With r2SCAN, we obtain for RuPb2 (I4/mcm) (P = 6 GPa) (remark: without LO-TO splitting) a highest phonon wavenumber at q = 0 (without LO–TO splitting) of 199 1/cm.

Calculations on Ti4NiAu (P4/mmm) with HSE06 yield a minimum optical phonon frequency ω_min at the Γ point (imaginary modes negative) of 86.81 1/cm.

With PBEsol, we obtain for Er2BiN2 (I4/mmm) a density of states within about 0.2 eV of the Fermi energy of 2.622 states/eV per atom, a spin polarisation near the Fermi level of -78.55 % and a highest spin magnetic moment among all atomic sites of 2.711 μ_B.

Calculations on TiSnS2Se2 (P1) with r2SCAN+D3(BJ) yield a lattice parameter a of 3.592 Å, a b lattice parameter of 6.407 Å, a c-axis length of 7.005 Å, a theoretical density of 4.678 g/cm³, a mean nearest-neighbour distance of 2.512 Å and an average distance from Ti to its 6 nearest neighbors of 2.523 Å.

With optPBE-vdW, we obtain for MgZn5 (R32) a density of states within about 0.2 eV of the Fermi energy of 0.271 states/eV per atom.

With PET-MAD-S 1.6 (machine-learned potential), we obtain for LaRh2Zn3 (P6/mmm) (+2% uniaxial strain along [1-100]) a strain energy E_s of 1.219 meV atom⁻¹ and a σ_uniaxial (tensile > 0) of 1.137 GPa.

Calculations on CsLi2AsBr6 (R-3) with optB88-vdW yield a C33 of 27.64 GPa, a C44 of 5.84 GPa, a VRH Poisson's ratio of 0.300, a polycrystalline longitudinal sound velocity of 2.840 km/s, a polycrystalline transverse sound velocity of 1.518 km/s and a θ_D^el of 158.0 K.

With HSE06+BSE, we obtain for K2NiF4-type Rb2MgF4 (uniaxial strain ∥ [100]: +1%) a lowest direct exciton binding energy of 1.552 eV, a lowest optically allowed excitonic transition energy of 7.034 eV and a refractive index at 589 nm including excitonic effects of 1.502.